Calculated properties

We ran DFT-HSE06 on V_O in a-In-Mg-O (In:Mg = 5:1) (20 sampled sites that can trap electrons, Fermi level at the conduction band minimum) (remark: a learned potential made the glass; not checked against measurements) and found that its proportion of sites with equilibrium charge state +2 is 95 % and its proportion of sites with equilibrium charge state 0 is 5 %.